First-principles data

We ran r2SCAN on HSE06 geometries on a C substitutional on N adjacent to a N vacancy defect in boron nitride in F-43m, #216 (charge -1, spin 1/2, about Cs symmetry, nucleus: B with 3 N at 1.53 to 1.60 Å, with the most spin) (remark: the sign means little, as η is near 1) and found that its nuclear quadrupole coupling constant of ¹¹B is 0.41 MHz.